{"compound": "reaction Ru(C6H6)(tmm)* → Ru(C6H6)* + tmm* on Ru(0001) precovered with 7.5 CO per nm²", "system": "1.59 nm² cell, tmm: trimethylenemethane", "method": "RPBE//rev-vdW-DF2", "remark": "the path may rise further; only an estimate, as no saddle converged; the reactant is unbound in this method, so this means little", "transition-state energy relative to the adsorbed reactant [eV]": 5.09}
{"compound": "HCOOH(a) → COOH(a) + H(a) on Rh(111) precovered with 1.3 hexafluoroacetylacetonato ligands/nm²", "system": "1.57 nm² cell, hfac: hexafluoroacetylacetonate", "method": "r2SCAN+rVV10//rev-vdW-DF2", "remark": "the same calculation in rev-vdW-DF2 missed its lab check on clean surfaces' barriers; the slab's lower magnetic state isn't used", "transition-state energy relative to the adsorbed reactant [eV]": 0.45, "reverse activation barrier from the separately adsorbed products [eV]": 1.19}
{"compound": "the reaction Mo(PhMe)2* → Mo(PhMe)* + PhMe* on Mo(110) precovered with 9.1 NH per nm²", "system": "1.75 nm² cell", "method": "rev-vdW-DF2", "remark": "this method missed its lab check on clean surfaces' barriers; the layer has a lower arrangement that the search missed; the path may rise further; only an estimate, as no saddle converged", "transition-state energy relative to the adsorbed reactant [eV]": 0.68}
{"compound": "reaction Zr(CH3O)(MeCp)2(CH3)* → Zr(cyclo[C(CH3)CHCCHCH])(CH3O)(MeCp)(CH3)* + H* on Al-terminated D023-ZrAl3(110)", "method": "rev-vdW-DF2", "remark": "this method missed its lab check", "transition-state energy relative to the adsorbed reactant [eV]": 0.90, "transition-state energy referenced to the vapour-phase reactant [eV]": -0.40}
{"compound": "the reaction Mo(CO)6* → Mo(CO)5* + CO* on Si-terminated tetragonal MoSi2(112) precovered with 19.4 Mo per nm²", "system": "1.65 nm² cell", "method": "rev-vdW-DF2", "remark": "this method missed its lab check on clean surfaces' barriers; an adsorbed state may be short-lived; only an estimate, as no saddle converged; the top lies below the separated reactants or products", "transition-state energy relative to the adsorbed reactant [eV]": -0.06}
{"compound": "surface reaction CHC(O)CCHCO_ads → CHCC(CH)O_ads + CO_ads over Ir(100)", "method": "optB88-vdW//rev-vdW-DF2", "remark": "the same calculation in rev-vdW-DF2 missed its lab check", "transition-state energy relative to the adsorbed reactant [eV]": 0.26}
{"compound": "dissociation of Si3H8* into SiH3SiHSiH3* and H* on the Si-terminated TaSi2(10-12) surface precovered with 11.8 Si atoms/nm²", "system": "1.53 nm² cell", "method": "r2SCAN+rVV10//rev-vdW-DF2", "remark": "the same calculation in rev-vdW-DF2 missed its lab check on clean surfaces' barriers", "transition-state energy relative to the adsorbed reactant [eV]": 0.43, "reverse activation barrier from the separately adsorbed products [eV]": 1.90, "transition-state energy referenced to the vapour-phase reactant [eV]": -0.18}
{"compound": "SiCl4* dissociation into SiCl3* and Cl* on the Si-terminated (112) surface of tetragonal WSi2 with 6.4 preadsorbed Br atoms per nm²", "system": "1.24 nm² cell", "method": "optB88-vdW//rev-vdW-DF2", "remark": "the same calculation in rev-vdW-DF2 missed its lab check on clean surfaces' barriers; the surface itself rearranges; the layer rearranges into a lower form than its reference; the layer has a lower arrangement that the search missed; counts from the reactant's rearranged layer; the top may be too high, as its layer is in a higher form than the reactant's", "transition-state energy relative to the adsorbed reactant [eV]": 1.82}
{"compound": "reaction Ru(C6H6)(chd)* → Ru(chd)* + C6H6* on Al-terminated RuAl(100) precovered with 1.2 chd per nm²", "system": "1.61 nm² cell, chd: 1,3-cyclohexadiene", "method": "RPBE//rev-vdW-DF2", "remark": "DFT didn't follow the whole path; the reactant is unbound in this method, so this means little", "transition-state energy relative to the adsorbed reactant [eV]": 2.21}
{"compound": "EtCp ligand dissociation, Al(CH3CH(CH2)CH3)2(EtCp)* → Al(CH3CH(CH2)CH3)2* + (EtCp)*, on the Al-terminated NiAl(100) surface", "method": "rev-vdW-DF2", "remark": "this method missed its lab check; a bond is so stretched that an adsorbate may be little more than its pieces; an adsorbate's ring lies on the surface, and has nearly left its metal; the path may not begin at the reactant's pose; further bonds break past the saddle", "transition-state energy relative to the adsorbed reactant [eV]": 0.61}
{"compound": "reaction Co(tmeda)* → Co(CH3N(CH2)CH2CH2N(CH3)CH3)* + H* on Co/Si-terminated CoSi2(110)", "system": "tmeda: tetramethylethylenediamine", "method": "r2SCAN+rVV10//rev-vdW-DF2", "remark": "the same calculation in rev-vdW-DF2 missed its lab check", "transition-state energy relative to the adsorbed reactant [eV]": 1.22}
{"compound": "the reaction SiCl4* → SiCl3* + Cl* on Co/Si-terminated CoSi(100) precovered with 1.9 (EtCp) per nm²", "system": "1.56 nm² cell", "method": "rev-vdW-DF2", "remark": "this method missed its lab check on clean surfaces' barriers; DFT didn't follow the whole path", "transition-state energy relative to the adsorbed reactant [eV]": 0.41}
{"compound": "reaction HfCp2(NH)Cl* → Hf(HCl)Cp2N* on Hf/N-terminated HfN(100)", "method": "r2SCAN+rVV10//rev-vdW-DF2", "remark": "the same calculation in rev-vdW-DF2 missed its lab check; the barrier may be far too high, as the path may not begin at the reactant's lowest pose; the path's real top is probably higher; probably too high; only an estimate, as no saddle converged; a reactant or product has no intact minimum", "transition-state energy relative to the adsorbed reactant [eV]": 4.05}